First-principles data

SnWO₄(101) surface (I4₁/a) by r²SCAN → VBM depth below vacuum 5.98 eV
P₂S₃(010) surface (Pnn2) by r²SCAN+rVV10 → VBM depth below vacuum 6.14 eV
AgGaSi₂P₄(010) surface (Pc) by r²SCAN+rVV10 → VBM depth below vacuum 5.51 eV
MgHgSb₂(001) surface (P2₁/c) by r²SCAN → VBM depth below vacuum 4.67 eV